DFT results

According to r2SCAN+rVV10, Ru(EtCp)2 adsorbed on amorphous HfO2 with 6.7 OH per nm² (0.84 intact molecules per nm²) (remark: not checked against measurements; one small patch, and a learned potential made the glass) has an E_slab+ads − E_slab − E_ads,free of -1.40 eV.
According to optB88-vdW//rev-vdW-DF2, CH3CH2CH2CH3 on Al/Sc-terminated Al3Sc(111) (remark: the same calculation in rev-vdW-DF2 missed its lab check) has a chemisorption or physisorption energy (negative if bound) of -0.49 eV and a reaction energy of formation from gaseous CH4 and gaseous H2 of 1.46 eV.
At the RPBE-D3//r2SCAN+rVV10 level, CF4 adsorbed on bare α-quartz SiO2(0001) with siloxane-bridge termination (0.70 intact molecules per nm²) (remark: not checked against measurements) shows an E_slab+ads − E_slab − E_ads,free of -0.14 eV.
At the optB88-vdW level, AlMeCl2 adsorbed on bare C54-TiSi2(001) (coverage 0.64 per nm², intact) (remark: not checked against measurements; the thin slab distorts; counts from the monomer, though the vapour can be largely dimers; the surface is metastable, as it has a lower form; at best metastable, as a reacted form is lower in r2SCAN+rVV10) shows an E_slab+ads − E_slab − E_ads,free of -2.56 eV.
According to RPBE//rev-vdW-DF2, BH2OH on Mo(321) (remark: the same calculation in rev-vdW-DF2 missed its lab check) has a chemisorption or physisorption energy (negative if bound) of -1.27 eV and a ΔE_form with BH3, H2O and H2 gases as the energy reference of -2.58 eV.
According to RPBE//rev-vdW-DF2, CH3NCH2 on Al-terminated gamma-TiAl(110) (remark: the same calculation in rev-vdW-DF2 missed its lab check) has a chemisorption or physisorption energy (negative if bound) of -0.44 eV and a ΔE_form with CH4, NH3 and H2 gases as the energy reference of 2.87 eV.
According to optB88-vdW//rev-vdW-DF2, adsorbed MoF3 on the Mo–Si-terminated t-MoSi2(110) surface (t = tetragonal) (remark: the same calculation in rev-vdW-DF2 missed its lab check) has a chemisorption or physisorption energy (negative if bound) of -4.00 eV and a formation energy E_f with respect to solid molybdenum and gaseous HF and H2 of -2.83 eV.
At the rev-vdW-DF2 level, BuSH adsorbed on bare W(110) (0.88 intact molecules per nm²) (remark: the same calculation in r2SCAN+rVV10 missed its lab check; at best metastable, as a reacted form is lower in r2SCAN+rVV10) shows an E_slab+ads − E_slab − E_ads,free of -1.88 eV.